Simulation summary

We ran r2SCAN+rVV10 on orthorhombic CrCuFr₂S₄ (Fddd, no. 70) and found that its main component V_zz of the EFG tensor at Cr is -1.34 ×10²¹ V/m², its (V_xx − V_yy)/V_zz at the Cr site is 0.34, its abs(C_Q) for Cr is 4.86 MHz, its highest NQR transition frequency for Cr is 2.48 MHz, its main component V_zz of the EFG tensor at S is -5.17 ×10²¹ V/m² and its (V_xx − V_yy)/V_zz at the S site is 0.21.
We ran r2SCAN on Fe3Ni3Rh2 (Pmmm) and found that its main component V_zz of the EFG tensor at Rh is 1.13 ×10²¹ V/m² and its (V_xx − V_yy)/V_zz at the Rh site is 0.46.
We ran r2SCAN on Ba2AgF6 (Cmce) and found that its main component V_zz of the EFG tensor at Ag is -12.2 ×10²¹ V/m², its (V_xx − V_yy)/V_zz at the Ag site is 0.07, its main component V_zz of the EFG tensor at Ba is 4.74 ×10²¹ V/m², its (V_xx − V_yy)/V_zz at the Ba site is 0.51, its abs(C_Q) for Ba is 27.0 MHz and its highest NQR transition frequency for Ba is 14.1 MHz.
We ran r2SCAN on tetragonal Ga₂CoV (P4/mmm, no. 123) and found that its main component V_zz of the EFG tensor at V is 3.47 ×10²¹ V/m², its (V_xx − V_yy)/V_zz at the V site is 0.03, its abs(C_Q) for V is 4.36 MHz, its highest NQR transition frequency for V is 0.934 MHz, its main component V_zz of the EFG tensor at Co is 3.93 ×10²¹ V/m² and its (V_xx − V_yy)/V_zz at the Co site is 0.25.
When hexagonal Pb₃RuLa₅ (P6₃/mcm, no. 193) is calculated with r2SCAN, the main component V_zz of the EFG tensor at Ru is -0.47 ×10²¹ V/m², the (V_xx − V_yy)/V_zz at the Ru site is 0.00, the abs(C_Q) for Ru is 5.27 MHz, the highest NQR transition frequency for Ru is 1.58 MHz, the main component V_zz of the EFG tensor at Pb is 35.3 ×10²¹ V/m² and the (V_xx − V_yy)/V_zz at the Pb site is 0.60.
When triclinic La₃CI₅ (P-1, no. 2) is calculated with r2SCAN+rVV10, the main component V_zz of the EFG tensor at C is -2.71 ×10²¹ V/m² and the (V_xx − V_yy)/V_zz at the C site is 0.04.
We ran r2SCAN+U on monoclinic MgCo₂P₂O₈ (C2/c, no. 15) and found that its main component V_zz of the EFG tensor at Mg is 0.95 ×10²¹ V/m², its (V_xx − V_yy)/V_zz at the Mg site is 0.35, its abs(C_Q) for Mg is 4.58 MHz and its highest NQR transition frequency for Mg is 1.34 MHz.
When monoclinic Hg₅KCl₁₁ (C2/m, no. 12) is calculated with r2SCAN+rVV10, the main component V_zz of the EFG tensor at K is -1.29 ×10²¹ V/m², the (V_xx − V_yy)/V_zz at the K site is 0.54, the abs(C_Q) for K is 1.88 MHz and the highest NQR transition frequency for K is 0.984 MHz.
We ran r2SCAN+rVV10 on hexagonal MnRa₃N₃ (P6₃/m, no. 176) and found that its main component V_zz of the EFG tensor at N is 2.74 ×10²¹ V/m², its (V_xx − V_yy)/V_zz at the N site is 0.35, its abs(C_Q) for N is 1.36 MHz and its highest NQR transition frequency for N is 1.14 MHz.
We ran r2SCAN on orthorhombic In₃Zr₂Mg₃ (Pmmm, no. 47) and found that its main component V_zz of the EFG tensor at Zr is -0.47 ×10²¹ V/m², its (V_xx − V_yy)/V_zz at the Zr site is 0.96, its abs(C_Q) for Zr is 2.01 MHz and its highest NQR transition frequency for Zr is 0.534 MHz.
When hexagonal LuRbSe₂ (P6₃/mmc, no. 194) is calculated with r2SCAN+rVV10, the main component V_zz of the EFG tensor at Rb is -6.68 ×10²¹ V/m², the (V_xx − V_yy)/V_zz at the Rb site is 0.00, the abs(C_Q) for Rb is 21.6 MHz, the highest NQR transition frequency for Rb is 10.8 MHz, the main component V_zz of the EFG tensor at Lu is 2.35 ×10²¹ V/m² and the (V_xx − V_yy)/V_zz at the Lu site is 0.00.
When tetragonal Al₇NiY₂ (I4₁md, no. 109) is calculated with r2SCAN, the main component V_zz of the EFG tensor at Ni is 0.52 ×10²¹ V/m², the (V_xx − V_yy)/V_zz at the Ni site is 0.64, the abs(C_Q) for Ni is 2.03 MHz and the highest NQR transition frequency for Ni is 1.08 MHz.